With HISS, we obtain for Mg_La^0 in cubic Mg2LaAg in F-43m (64-atom supercell) a D(E) averaged from about 0.4 eV below to about 0.4 eV above E_F of 0.565 states/eV per atom.

With PBEsol, we obtain for Pd_Mg^0 (next to 7 Mg and 7 Pd) in rhombohedral Mg4Pd3 in R-3 (28-atom supercell) a D(E) averaged from about 0.4 eV below to about 0.4 eV above E_F of 0.397 states/eV per atom.

Calculations on RhPtGe2 in Pmn21 with PBEsol yield a D(E) averaged from about 0.4 eV below to about 0.4 eV above E_F of 0.236 states/eV per atom.

With r²SCAN, we obtain for Sc_Ge^0 in monoclinic Sc4GeS2 in P21/m (28-atom supercell) a D(E) averaged from about 0.4 eV below to about 0.4 eV above E_F of 0.602 states/eV per atom.

Calculations on a neutral Sn vacancy (4-fold site) in Sr2Rh4AgSn3 in P-4m2 (30-atom cell) with r2SCAN+SOC yield a D(E) averaged from about 0.4 eV below to about 0.4 eV above E_F of 0.419 states/eV per atom.

With TM, we obtain for In substituting for Al (next to 2 Ni and 6 Ru) in Ru6NiAl7 in R-3 (1 in 14) a D(E) averaged from about 0.4 eV below to about 0.4 eV above E_F of 0.703 states/eV per atom.

Calculations on a neutral Br vacancy (site 1 of 2) in Rb2WClBr5 in I4mm (36-atom cell) with rMS-RPBEl (remark: doubtful: a missing or small moment may come from starting with too little spin, or none) yield a D(E) averaged from about 0.4 eV below to about 0.4 eV above E_F of 0.867 states/eV per atom.

With HSE06, we obtain for V_Al^0 (8-fold site) in orthorhombic Y3Ru2Al9 in Immm (28-atom supercell) (remark: doubtful: the average over energy may be far from the value at the Fermi level itself, and can even change the other way) a D(E) averaged from about 0.4 eV below to about 0.4 eV above E_F of 0.404 states/eV per atom.

Calculations on trigonal NbMoSi2C4 in P3m1 with LDA yield a D(E) averaged from about 0.4 eV below to about 0.4 eV above E_F of 0.482 states/eV per atom.

Calculations on Se_N (next to 4 W) in trigonal TaWN2 in P3m1 (25% Se-doped) with r2SCAN+SOC yield a D(E) averaged from about 0.4 eV below to about 0.4 eV above E_F of 0.394 states/eV per atom.

Calculations on tetragonal Sr2ZrAlO6 in I4/mmm with TASK yield a D(E) averaged from about 0.4 eV below to about 0.4 eV above E_F of 0.477 states/eV per atom.

Calculations on Sn_Al in orthorhombic ordered Hf1.5Ti1.5Al in Pmmm (substituted fraction x = 1/8) with HSE06 yield a D(E) averaged from about 0.4 eV below to about 0.4 eV above E_F of 0.711 states/eV per atom.

Calculations on trigonal Ta5VC3 in P3m1 with PBEsol yield a D(E) averaged from about 0.4 eV below to about 0.4 eV above E_F of 0.353 states/eV per atom.

With HISS, we obtain for Ti_W in tetragonal TaW2 in I4/mmm (substituted fraction x = 1/18) a D(E) averaged from about 0.4 eV below to about 0.4 eV above E_F of 0.504 states/eV per atom.

Calculations on parkerite-type Rh3Bi2Se2 with r²SCAN yield a D(E) averaged from about 0.4 eV below to about 0.4 eV above E_F of 0.471 states/eV per atom.

Calculations on In_i^0 in trigonal In2GaTe3 in P-3m1 (24-atom supercell) with PBEsol yield a D(E) averaged from about 0.4 eV below to about 0.4 eV above E_F of 0.430 states/eV per atom.

Calculations on Se_Te^0 in trigonal ordered Hf0.5Ti0.5SeTe in P-3m1 (54-atom supercell) with optB86b-vdW yield a D(E) averaged from about 0.4 eV below to about 0.4 eV above E_F of 0.496 states/eV per atom.

Calculations on InAlBAs3 in Pm with PBEsol+D3(BJ) yield a D(E) averaged from about 0.4 eV below to about 0.4 eV above E_F of 0.056 states/eV per atom.

With PBEsol, we obtain for Sn_Fe in L12 Fe3Ge (8.33% Sn-doped) a D(E) averaged from about 0.4 eV below to about 0.4 eV above E_F of 1.030 states/eV per atom, a DOS spin polarization near E_F of -23.48 %, a net spin magnetisation per cell of 18.29 Bohr magnetons and a maximum site-projected spin moment of 2.571 Bohr magnetons.

Calculations on Ti_V (site 2 of 2) in tetragonal V3Mo5 in P4/mmm (16.7% Ti-doped) with LAK yield a D(E) averaged from about 0.4 eV below to about 0.4 eV above E_F of 0.682 states/eV per atom.

With HSE06, we obtain for Sr_Ba^0 (14-fold site) in tetragonal Ba2Sr2Cu in P4/mmm (30-atom supercell) a D(E) averaged from about 0.4 eV below to about 0.4 eV above E_F of 0.906 states/eV per atom.

Calculations on a neutral Ca interstitial in Ca2BN in C2/m (24-atom cell) with r²SCAN yield a D(E) averaged from about 0.4 eV below to about 0.4 eV above E_F of 0.339 states/eV per atom.

With PBEsol, we obtain for orthorhombic La2Pd3ZnGe4 in C222 a D(E) averaged from about 0.4 eV below to about 0.4 eV above E_F of 0.418 states/eV per atom.

With HSE06, we obtain for Cd_Ag in tetragonal Pt3Ag in I4/mmm (substituted fraction x = 1/8) a D(E) averaged from about 0.4 eV below to about 0.4 eV above E_F of 0.780 states/eV per atom.